First-principles data

| crystal | space group | method | density of states within about 0.2 eV of the Fermi level [states/eV per atom] |
|---|---|---|---|
| IrRh5 | #12 | RPBE | 1.320 |